{"formula": "bare Cu(111)", "case": "reaction RuO4 → RuO3* + O* at a full inhibitor layer of butylphosphonic acid (bound by BuPO3H2 → PC4H10O3* + ½ H2; 5.4 per nm²), 1.48 nm² cell", "xc": "r²SCAN+rVV10", "remark": "not checked against measurements; the inhibitors move aside, over an unknown barrier", "reaction energy (from the separated reactants to the adsorbed products) [eV]": 0.49}
{"formula": "an O vacancy near the interface of amorphous HfO2 on amorphous In3GaZn2O8", "case": "0.5 Å into the amorphous In3GaZn2O8 from interface 1, at a site bonded to 1 Ga + 1 Hf + 1 Zn", "xc": "hybrid DFT (HSE06)", "remark": "one site in one model; the glass itself may hold the carrier; a lower structure may be missing; this method missed its lab check", "transition level above valence band of amorphous In3GaZn2O8 (+2/0) [eV]": 1.77, "transition level below conduction band of amorphous In3GaZn2O8 (+2/0) [eV]": 0.49, "transition level above valence band of amorphous HfO2 (+2/0) [eV]": 2.17, "transition level below conduction band of amorphous HfO2 (+2/0) [eV]": 3.38}
{"formula": "amorphous In-Zn oxide (In:Zn = 1:1)", "case": "O atom (bonded to 1 In and 3 Zn; 3.61 Å from the defect) at interstitial H (charge -1; as a hydroxyl; nearest metals Zn at 2.5 Å, Zn at 2.6 Å, Zn at 2.7 Å, In at 2.8 Å and Zn at 3.0 Å)", "xc": "DFT (r2SCAN)", "remark": "not checked against measurements; a learned potential made the glass; it may ionize in a larger cell; metals trap two of the electrons, and in HSE06 such forms are almost never as stable as charge +1; includes a lasting rearrangement of the glass; without the cell's charged background, about 0.2 eV higher per unit of positive charge; with the core hole its sign may differ", "initial-state O 1s binding-energy shift (relative to its element's mean in the defect-free film) [eV]": -0.08, "initial-state O 1s binding-energy shift (relative to the same atom without the defect) [eV]": -0.05}
{"formula": "amorphous oxide with a metal composition of In:Ga:Zn = 1:1:2", "case": "Zn atom (bonded to 3 O; to 4 O without the defect; 1.69 Å from the defect) at an O vacancy (charge 0; the missing O was bonded to 2 In and 2 Zn; nearest metals Zn at 1.7 Å, In at 2.0 Å, In at 2.1 Å, Zn at 2.4 Å and In at 3.2 Å)", "xc": "HSE06 on r²SCAN geometries", "remark": "such values missed their lab check; a learned potential made the glass", "quadrupole coupling C_Q of ⁶⁷Zn [MHz]": 26.5}